Computed values

Ti7Ru4Os5Sb4 in R3m by r2SCAN → bulk modulus 214 GPa
BiMg2Se3F in P21/m by r²SCAN+rVV10 → energy of formation -1.50 eV/atom